{"compound": "[NiF2(H2O)4]⁺ cation in water", "system": "octahedral, spin multiplicity 2", "method": "ωB97M-V/SMD//B3LYP-D4 with no outer waters", "minimum Ni–F Wiberg bond order": 0.44, "max Wiberg BO for Ni–F bonds": 0.45, "Ni–OH₂ bond order (Wiberg)": 0.24}